HSE06 hybrid DFT gives the (11-20) surface of CsLaTe2 (R-3m) (7.0 Å film) an electron affinity of 2.47 eV.

DFT-LDA gives the (111) face of F6K2Ni (Fm-3m, cubic) (14.0 Å film) an electron affinity of 6.02 eV.

HSE06+D3 gives a two-dimensional (2D) nanosheet of ordered WS1.5Se0.5 (Pc, monoclinic) (1 layer) (remark: doubtful) an electron affinity of 3.35 eV.

HSE06 hybrid DFT gives the (010) surface of α-PbO2 (Pbcn) (11.9 Å film) an electron affinity of 7.26 eV.

DFT (PBEsol) predicts that the (100) face of Al2As4In3P (Imm2, orthorhombic) (4.1 Å film) has an electron affinity of 3.71 eV.

r2SCAN+D3(BJ)-ATM predicts that the (100) face of O4SnZr (I-4m2, tetragonal) (7.9 Å film) has an electron affinity of 3.84 eV.

HSE06 hybrid DFT gives the (11-20) face of F6Mg2Sr (P-31m, trigonal) (7.9 Å film) an electron affinity of 1.80 eV.

MS-B86bl gives a two-dimensional (2D) nanosheet of Bi4SbScTe9 (Cm, monoclinic) (2 layers) (remark: doubtful) an electron affinity of 4.54 eV.

DFT (PBEsol) predicts that antimony on the molybdenum site (Sb_Mo) (8-fold site) in a sheet of MoSTe (1 in 12) has an electron affinity of 5.03 eV.

r2SCAN meta-GGA predicts that the (100) face of AsNaO4Zn (I-4, tetragonal) (10.2 Å film) has an electron affinity of 3.99 eV.

HSE06 hybrid DFT gives the (11-20) surface of La2ZnCrO6 (R-3) (8.3 Å film) an electron affinity of 4.17 eV.

r2SCAN meta-GGA gives the (010) face of ClH2O2Yb (P2_1/m, monoclinic) (5.3 Å film) (remark: 4f levels left out) an electron affinity of 2.65 eV.